DFT results

[GAM] Ca₂SiTe₄ (No. 121): enthalpy of formation = -0.6 eV/atom
[PBEsol] WVSe₂Te₂ (No. 187) (remark: doubtful: it includes the strain energy of another functional's geometry): enthalpy of formation = -0.4 eV/atom
[LDA] AlIn₂P₂Sb (No. 156) (remark: doubtful: it includes the strain energy of another functional's geometry): enthalpy of formation = -0.2 eV/atom
[LAK] Mo₄GeC₂Sb (No. 187) (remark: doubtful: it includes the strain energy of another functional's geometry): enthalpy of formation = 0.1 eV/atom
[PBEsol] Sr₃Se₂Te (No. 164): enthalpy of formation = -2.0 eV/atom
[HSE06] ZnRh₂TiLa (No. 119): enthalpy of formation = -0.7 eV/atom
[LDA] Ba2Ga4Te3Se5 (Pm): enthalpy of formation = -0.9 eV/atom
[r2SCAN] AlInTiY (No. 99) (remark: not the ground state): enthalpy of formation = -0.4 eV/atom
[r2SCAN+D3(BJ)-ATM] In₈P₃As₄Sb (No. 6) (remark: doubtful: it includes the strain energy of another functional's geometry): enthalpy of formation = -0.3 eV/atom
[r2SCAN+D3(BJ)-ATM+SOC] BaAlSiF (P4/nmm): enthalpy of formation = -1.8 eV/atom
[SCAN] Pb₅SnSi₄Ge₂ (No. 8) (remark: doubtful: it includes the strain energy of another functional's geometry): enthalpy of formation = 0.3 eV/atom
[TPSS] PdNiP (P-62m) (remark: doubtful: it includes the strain energy of another functional's geometry): enthalpy of formation = -0.5 eV/atom
[SCAN+rVV10] Mg4RhCd (P4/mmm): enthalpy of formation = -0.3 eV/atom
[SOGGA11] NiPt₂W (No. 139): enthalpy of formation = -0.3 eV/atom
[HSE06] KBaYWO6 (F-43m): enthalpy of formation = -2.8 eV/atom
[PET-MAD-S 1.6 (machine-learned potential)] InAl₅P₄Bi₂ (No. 156): enthalpy of formation = -0.3 eV/atom